First-principles data

* Mg3Hf2Zr4In3 in P-1, No. 2: DFT (PBEsol) electronic density of states near the Fermi level (within about 0.4 eV) 0.816 states/eV per atom, maximum zone-centre phonon frequency ω_max of the modelled cell 274.8 cm-1, ΔH_mix relative to MgZr2In (P4/mmm) and MgHf2In (P4/mmm) -2.027 meV/atom